Simulation summary

| crystal | space group | case | theory | result |
|---|---|---|---|---|
| scandium niobium nitride ScNbN₂ | P6₃/mmc | - | r²SCAN | shear modulus μ 203 GPa; tensile modulus 491 GPa |
| Co2TaGa | Fm-3m | (331) surface | r²SCAN | γ_surf 2.8 J m⁻² |
| columbite-type NiV₂O₆ | Pbcn | - | r2SCAN+U | E_f -2.1 eV atom⁻¹ |
| WO3 | P21/c | (001) surface | r²SCAN | γ_surf 0.4 J m⁻² |